According to PET-OMAD-S (machine-learned potential), Mg4Cd2Se3S3 (P1, triclinic) has a volume of 24.9 Å³/atom.
At the GW (G0W0 from r2SCAN) level, TiScO3 (Pmn21, orthorhombic) shows a calculated band gap of 0.57 eV.
At the HSE06 hybrid DFT level, ilmenite cadmium metastannate (R-3, rhombohedral) (-2.4% uniaxial strain along [1-100]) (remark: doubtful) shows a hole mass (harmonic mean over directions) of 2.472 m_e.
At the HSE06 hybrid DFT level, InSbF6 (C2/m, monoclinic) (remark: doubtful: it includes the strain energy of another functional's geometry) shows a formation energy of -2.46 eV/atom.
At the r2SCAN meta-GGA level, Cu2Pt2Co (P-3m1, trigonal) (+2.4% uniaxial strain along [0001], other dimensions held) shows a net magnetic moment of 0.48 μB/atom.
At the MACE-MPA-0 (machine-learned potential) level, BaScPd2Sb2 (P-3m1) shows a bulk modulus of 58 GPa.
According to HSE06 hybrid DFT, WNa4O5 (I4, tetragonal) has a volume of 12.8 Å³/atom.
At the DFT (PBEsol) level, PbTiMg2 (P4/mmm, tetragonal) shows a lowest optical phonon at the zone centre (negative if imaginary) of 137.5 cm⁻¹.
At the MS1 level, Cr2Hf3C2N3 (I4mm, tetragonal) (remark: doubtful: it includes the strain energy of another functional's geometry) shows a formation energy of -0.98 eV/atom.
At the r2SCAN meta-GGA level, TiHfN (P4/nmm, tetragonal) shows a calculated band gap of 0.00 eV.
According to r2SCAN meta-GGA, AgCdInSe3 (Cc) has a mean electron effective mass of 0.06 m_e.
At the MS-PBEl level, LaTaO4 (I41/a) (at 20 GPa) shows a calculated band gap of 4.72 eV.
According to PET-OMat-S (machine-learned potential), Al2In3Sb5 (C2/m, monoclinic) has a volume of 26.9 Å³/atom.
According to r2SCAN meta-GGA, Hf4Sb2AsP (P-3m1, trigonal) has a formation energy of -1.01 eV/atom.
In the lab, TlMnF3 (Pm-3m) shows an ordered moment of 4.9 μB (cubic perovskite, for Mn, 4.2 K, neutron diffraction). At the HSE06 hybrid DFT level, perovskite thallium manganese fluoride shows a largest spin moment on one atom of 4.623 μB.
At the SevenNet-0 (machine-learned potential) level, Cu2SiSe4 (I-42m) shows a volume of 22.8 Å³/atom.
At the HSE06 hybrid DFT level, indium niobate (InNbO4) (C2/c, monoclinic) shows a calculated smallest direct gap of 3.980 eV and a median energy of the optical transitions of 8.996 eV.
At the DFT (PBEsol) level, TiAgLaO4 (P4/nmm, tetragonal) (at 12 GPa) shows a mean electron effective mass of 0.89 m_e.
At the HSE06 hybrid DFT level, W3B4 (Immm, orthorhombic) shows a density of states within about 0.2 eV of the Fermi level of 0.312 states/eV per atom.
At the MACE-MPA-0+D3(BJ) (machine-learned potential) level, ScYLa2O6 (P21/c, monoclinic) (+1.6% biaxial strain in the (001) plane) shows an energy relative to the unstrained cell of 5.801 meV/atom and a mean in-plane stress, positive in tension of 4.007 GPa.
According to DFT (PBEsol), ZrCo3 (Pm-3m) has a formation energy of -0.17 eV/atom.
According to r2SCAN meta-GGA, Mg2PbS3 (P3m1, trigonal) has a mean electron effective mass of 0.74 m_e.
At the r2SCAN+D3(BJ) level, PtHf2S2Se4 (Cm, monoclinic) (+1% uniaxial strain along [001]) shows an energy relative to the unstrained cell of 0.107 meV/atom and a uniaxial stress, positive in tension of 0.203 GPa.
Experimentally, unstrained SiO2 (phase not stated) has a band gap of 8.8 eV. At the RS-DDH level, silicon dioxide (SiO2) (P6322, hexagonal) (-1.6% uniaxial strain along [0001]) shows a calculated band gap of 9.94 eV.